DFT results

According to GGA-PBEsol, Zr2Co6B (Fm-3m, no. 225) has a density of states within about 0.4 eV of the Fermi level of 0.841 states/eV per atom, a spin polarisation near the Fermi level of -20.64 % and a largest spin moment on one atom of 0.440 μB.
According to HSE06, BaCuZn2(11-20) (R-3m, no. 166) (4.3 Å slab) (remark: doubtful: it includes the strain energy of another functional's geometry) has a surface energy of 0.7 J/m2.
At the GGA-PBEsol level, Cd substituting for Ga (site 4 of 4) in Ga4Al2BP7 (R3m) (1 in 16) (remark: doubtful: the moment doesn't fit the electron count, so bands are partly filled on this k-mesh) shows a net spin moment of the cell of 0.556 μB and a largest spin moment on one atom of 0.085 μB.
According to HSE06, Ti5Pt5Ge2Si3 (Imm2) has a computed widest gap near the Fermi level of 1.663 eV and a computed gap between filled and empty levels of 1.663 eV.
According to PET-OMat-S (machine-learned potential), the (110) surface of MnFe2PtNi2 (P4mm) (5.6 Å film) (remark: not the ground state) has a surface energy of 2.1 J/m2.
At the LDA level, Ge7Sb (R3m, no. 160) (remark: doubtful: the cell and its end members may not have kept one structure) shows an energy of mixing from Sb and Ge in the R-3m structure of 45.28 meV/atom.
At the r²SCAN level, Cu substituting for Sn in Ruddlesden-Popper Ba2SnO4 (I4/mmm) (1 in 5) shows a lattice constant a of 4.137 Å, a lattice constant c of 13.21 Å, a mean distance from the doped site to its 6 nearest neighbours of 1.995 Å and a change in volume per atom of -1.800 %.
At the HSE06 level, Rb5H3Cl2(100) (C2/m, no. 12) (18.7 Å slab) shows a distance between the film's outermost nuclei of 18.31 Å and a shortest distance between two atoms of 2.624 Å.
At the HSE06 level, a substitutional Mn impurity at the Cu site (Mn_Cu) in copper(I) tetracyanoborate (P-43m, no. 215) (1 in every 4 substituted) (remark: doubtful: it includes the strain energy of another functional's geometry) shows a substitution energy of 0.3 eV.
At the GGA-PBEsol level, RbKAu2S2 (Amm2, no. 38) shows a computed widest gap near the Fermi level of 1.841 eV and a computed gap between filled and empty levels of 1.841 eV.
At the HSE06 level, CrB-type strontium monogermanide(001) (6.2 Å slab) (remark: doubtful: it includes the strain energy of another functional's geometry) shows a surface energy of 0.7 J/m2.
According to GGA-PBEsol, a substitutional Au impurity at the Ru site (Au_Ru) (next to 8 Al, 2 Co, 1 Ni and 3 Ru) in Ru3CoNi2Al6 (Amm2, no. 38) (1 in every 6 substituted) has a substitution energy of 0.6 eV.
According to r²SCAN+SOC, a neutral vacancy on the Pt sublattice (V_Pt) (next to 6 La and 1 Ru) in La6RuPt2Pd (R3, no. 146) (vs. pure elements, 30 atoms/cell) (remark: doubtful: it includes the strain energy of another functional's geometry) has a defect formation energy of 2.4 eV.
At the r²SCAN+rVV10 level, SrAl(11-20) (R-3m, no. 166) (8.9 Å slab) shows a work function of 3.2 eV.
According to GGA-PBEsol, HfSi2C3(100) (Imm2, no. 44) (8.0 Å slab) has an ionization energy of 4.4 eV.
At the PET-OMat-S+D3(BJ) (machine-learned potential) level, a substitutional Sn impurity at the Ta site (Sn_Ta) in M-type yttrium tantalate (1 in every 4 substituted) shows a substitution energy of 6.3 eV.
At the r²SCAN level, A15 Mo3Pt (Pm-3n, no. 223) shows an energy of formation of -0.1 eV/atom.
According to r²SCAN+D3(BJ), CsK2AsO4(100) (I-42m, no. 121) (9.6 Å slab) has an ionization energy of 5.6 eV.
At the mTASK level, Ag2CdGeTe3S (P1, no. 1) shows a hole mass (harmonic mean over directions) of 0.281 m_e.
At the HSE06 level, the (110) surface of Ba2ZnIn (Fm-3m) (11.6 Å film) shows a work function of 2.6 eV.
According to HISS, Ni2GaS3(010) (Cc, no. 9) (5.4 Å slab) has a density of states within about 0.2 eV of the Fermi level of 0.589 states/eV per atom.
At the LDA level, TiSi3C4(010) (Cm, no. 8) (7.8 Å slab) (remark: doubtful: it includes the strain energy of another functional's geometry) shows a surface energy of 2.4 J/m2.
At the OFR2 level, a substitutional Ti impurity at the Cr site (Ti_Cr) (site 2 of 2) in chromium aluminum carbide (R3m, no. 160) (1 in every 14 substituted) shows a substitution energy of -1.2 eV.
According to r²SCAN+D3(BJ)-ATM, PdPt3P2Te6 (C2/m, no. 12) has a volume of 23 Å³/atom.